Computed values

In the lab, As2Se3 (amorphous) at ambient pressure shows an optical gap of 1.76 eV (300 K, liquid quenched). LDA predicts that As2Se3 in C2/m (at 1.5 GPa) has a calculated E_g of 0.5 eV.
GGA-PBEsol predicts that Dy2RePt3Si4 (dysprosium rhenium platinum silicide) in P-4m2 has a ρ of 11.89 g/cm³, a ⟨d_NN⟩ of 2.562 Å, an a-axis length of 4.154 Å, a c-axis lattice parameter of 9.785 Å and a mean distance d_avg of the 16 nearest atoms from the Dy site of 3.191 Å.
TM predicts that TaP (tantalum phosphide) in Cmcm has an E_form of -0.7 eV/atom.
SG4 gives LiAg2TaSe4 (lithium silver tantalum selenide) in I-4 (uniaxial [100] strain of -4.5%, laterally clamped) a calculated E_g of 1.1 eV.
HISS predicts that CuIn2PSe2 in I-4m2 has a calculated E_g of 1.2 eV.
ωB97X gives Cs5AuO2Te in P4/mmm (-0.75% uniaxial strain along [001]) a calculated smallest direct gap of 6.258 eV and a median optical transition energy of 12.01 eV.
GGA-PBEsol predicts that intermetallic V3NbRu2 in P4/mmm (remark: without LO-TO splitting) has a highest optical phonon frequency at Γ of 294 1/cm.
HISS+SOC gives LaPdSi2 in Cmcm (+0.75% biaxial strain in the (001) plane) an average volume per atom of 20 Å³ per atom.